First-principles data

clean m-HfO₂(001), surface Hf atom (bonded to 6 O; 0.9 Å below the adsorbate-free surface's top heavy atom) beside reacted SiMe3Cl (split into C3H9Si (on O) and Cl (on Hf)), coverage 0.95 per nm²
functional: PBEsol ΔSCF on r2SCAN+rVV10 geometries
remark: its lab check passed, but had no case like this; the surface is metastable, as it has a lower form; its calibration, in a metal, may not carry over; other products may be lower; less sure for a transition metal in a compound
EB(Hf 4f7/2) (adsorbate-free surface E_vac = 0, calibrated to one experimental line): 21.77 eV